[GFN1-xTB (tight binding)] 2H-NbSe2 (space group P63/mmc), +3% biaxial strain in the (0001) plane (remark: without LO-TO splitting): maximum zone-center phonon frequency (no LO-TO splitting) = 245 cm^-1
[hybrid DFT (HSE06)] YTa3Al8 (space group R3m, No. 160), on the lattice of YZr3Al8: density of states within about 0.4 eV of the Fermi energy = 0.421 states/eV per atom
[DFT (PBEsol)] LaMnGe (space group P4/nmm, No. 129): cell volume per atom = 20.4 Å³/atom
[r2SCAN+D3(BJ)] La4TeSe3At4 (space group Cm, No. 8): average electron effective mass = 1.86 m0
[hybrid DFT (HSE06)] MoTaAlC (space group P63mc, No. 186): density of states within about 0.2 eV of the Fermi energy = 0.323 states/eV per atom
[DFT (r2SCAN)] YCo2BSi (space group I4mm, No. 107): ρ0 × λ (∥ c) = 7.396 10⁻¹⁶ Ω m²
[PET-OMat-S (machine-learned potential)] Y2ZnC (space group P63/mmc, No. 194): softest optical mode frequency at q = 0 (negative if unstable) = 25.27 cm^-1
[DFT (PBEsol)] MnAu (space group P4/mmm, No. 123): cell volume per atom = 15.4 Å³/atom